FePt4 in I4/m
functional: r2SCAN meta-GGA
unscreened plasma frequency: 4.56 eV
RMS Fermi velocity: 3.41 ×10⁵ m/s
electrical resistivity times electron MFP: 10.1 ×10⁻¹⁶ Ω m²
smallest intraband plasma frequency: 4.45 eV
maximum plasma frequency: 4.62 eV
best-axis ρλ: 9.74 ×10⁻¹⁶ Ω m²

Ag$_6$Ga$_5$In in C2/m, monoclinic
functional: r2SCAN meta-GGA
average Bader volume of Ag: 18.4 Å3
average Bader volume of In: 19.1 Å3
average Bader volume of Ga: 16.7 Å3

Ca$_2$Mn$_9$O$_{13}$ in P-1, triclinic
functional: HSE06 hybrid DFT
computed E$_g$: 0.00 eV

Ca3Pd4In2 in C2/m
functional: r2SCAN meta-GGA
Ca 3d contribution to N(E$_F$) in states per eV per Ca atom: 0.30
Pd 4d contribution to N(E$_F$) in states per eV per Pd atom: 0.19
In 5s contribution to N(E$_F$) in states per eV per In atom: 0.067
In 5p contribution to N(E$_F$) in states per eV per In atom: 0.84